Simulation summary

When Co5Al4Si in #123 is calculated with DFT (PBEsol), the mean atomic volume is 11 Å3/atom.